Calculated properties

gaseous W(OH)4, name: tetrahydroxotungsten; B2GP-PLYP-D3(BJ)//ωB97X-D3(BJ) (remark: not checked against measurements); vertical IP: 7.21 eV; adiabatic ionization energy: 6.57 eV; EA_adiab: 0.71 eV; VDE of the anion: 1.41 eV